DFT (LDA) gives a neutral Ge monovacancy in GeSiC2 (space group R3m) (28-atom cell) (remark: doubtful: the moment doesn't fit the electron count, so bands are partly filled on this k-mesh) a net spin magnetic moment per cell of 1.734 Bohr magnetons and a max. atomic spin moment m_s of 0.440 Bohr magnetons.
SevenNet-l3i5 (machine-learned potential) gives PbSnTe2 (space group P4/mmm) a volume of 34.2 Å3/atom.
Experiment gives Ga2O3 (C2/m) a formation enthalpy of -259.9 kcal/mol (298 K). SevenNet-0 (machine-learned potential) gives beta-Ga2O3 (space group C2/m) an enthalpy of formation of -1.89 eV atom⁻¹.
DFT (LDA) gives a neutral Ga monovacancy (next to 1 As and 3 Sb) in Ga3AlAs2Sb2 (space group P3m1) (32-atom cell) an avg. 1NN radial relaxation around the defect (+ outward, − inward) of -0.327 Å and a maximum host-atom displacement Δr_max of 0.361 Å.
DFT-PBE gives a neutral C monovacancy in TiMoC2 (space group R-3m) (28-atom cell) an avg. 1NN radial relaxation around the defect (+ outward, − inward) of 0.119 Å and a maximum host-atom displacement Δr_max of 0.128 Å.
PBE+D3(BJ) gives Hf3ZrS4Se4 (space group P3m1) a calculated smallest valence-to-conduction band gap at the same k-point of 0.629 eV.
PET-OMAD-S (machine-learned potential) gives a CsCd4As3(11-20) slab (space group R-3m) (4.5 Å film) a surface energy σ of 0.36 J/m².
rev-vdW-DF2 gives an ultrathin sheet of In4TeSeS2 (space group Pm) (2 layers) a calculated smallest valence-to-conduction band gap at the same k-point of 0.736 eV.
DFT-PBEsol gives a Mg atom occupying a Si lattice site (site 6 of 8) in SnSi2 (space group P3m1) (1 in 32) a lattice parameter a of 4.099 Å, a c lattice constant of 20.41 Å, a doped-site bond distance d_avg, averaged over the 4 nearest neighbours of 2.606 Å and a volume change per atom of 1.046 %.
SevenNet-0 (machine-learned potential) gives the (001) surface of SnGe2O6 (space group C2/c) (5.3 Å film) a surface energy σ of 1.09 J/m².
vdW-DF2 gives a M'-yttrium tantalate(010) slab (16.3 Å film) (remark: doubtful: it includes the strain energy of another functional's geometry) a surface energy σ of 0.70 J/m².
BLYP gives the (10-10) surface of wurtzite AlP (space group P63mc) (13.4 Å film) a CBM depth below vacuum of 3.58 eV.